| Compound | Symmetry | System | Method | RPBE energy above the lower-energy polymorph in the attempt's report [meV per atom] |
|---|---|---|---|---|
| BaNiSi | Pnma | compare: structure | RPBE against the same structure | 8 |
| Li3P | Fm-3m | compare: structure | RPBE against the same structure | 40 |
| NiPtGe | Pnma | compare: structure | RPBE against the same structure | 24 |
| SrCN2 | I4/mcm | compare: structure | RPBE against the same structure | 98 |
| NaMoO2(PO4) | Fddd | compare: structure | RPBE against the same structure | 11 |
| PtCu | Pm-3m | compare: structure | RPBE against the same structure | 72 |
| CsCl-type RuSi | - | compare: structure | RPBE against the same structure | 11 |
| beta-Li3N | P63/mmc | compare: structure | RPBE against the same structure | 33 |